[DFT-HSE06] NiS6F2 (C2/m) (remark: not the ground state): magnetic moment = 0.22 μ_B/atom
[DFT-HSE06] TlMnAsI6 (P312), (11-20) surface, 14.6 Å film: magnetic moment = 0.56 μ_B/atom
[DFT-r2SCAN] Na2Cu2CrTe4 (#12), (010) slab, 7.9 Å thick layer: magnetic moment = 0.33 μ_B/atom
[DFT-r2SCAN] Y2Co2In (P4/mbm) (remark: doubtful: it relaxed to a cell whose proportions differ from the given one's by over 8%): magnetic moment = 0.41 μ_B/atom